DFT results

RPBE on rescaled r2SCAN geometries run on NiAl in Pm-3m, O-O pair (O off-centre on a vacant Ni site), CsCl type structure, 108-site supercell, 2.36 Å apart, on lattice sites 2.86 Å apart, sharing 2 host neighbours, one O beside 4 Al, one O beside 4 Al and 1 Ni (remark: not checked against measurements; may include binding to the vacancy beside O; the interaction reaches far, so further shells and periodic images may matter) finished: binding energy (positive if they attract) = 0.729 eV